DFT results

Within transition-state theory on rev-vdW-DF2//r2SCAN+rVV10, the reaction [C8H17O3P]* + HfCl4 → Cl* + [C8H17O3P]HfCl3* at a full inhibitor layer of octylphosphonic acid (bound by OctPO3H2 + OH* → PC8H17O3* + H* + H2O; 5.0 per nm²) on amorphous HfO₂ with 6.7×10¹⁴ OH/cm² (1.19 nm² supercell, gas pressure 10 Pa) (remark: not checked against measurements; one patch of a glass that a learned potential made; the product can fall back, so it assumes a further step that takes 1 s; the reference layer relaxed to a lower form; the top may be a constrained point on the way into the layer; with estimated vibrations) is found to have a log10 of the net rate per site in s⁻¹ at 150 °C, ignoring competing reactions of -26.3, a log10 of the net rate per site in s⁻¹ at 250 °C, ignoring competing reactions of -24.0 and a log10 of the net rate per site in s⁻¹ at 350 °C, ignoring competing reactions of -22.4.